Simulation summary

r2SCAN predicts that NiAs-type nickel bismuthide (+1% [0001] uniaxial strain) has a cell volume per atom of 19.3 Å^3/atom.